Computed values

We ran r2SCAN meta-GGA on Al4SbSiTe3 (space group C2/m) and found that its r2SCAN-calculated ε_inf is 8.12.